r2SCAN+rVV10 predicts that Mg2Tc(BF4)6 [R-3] (remark: the magnetic order is undecided) has a net magnetic moment μ of 0.15 μB per atom.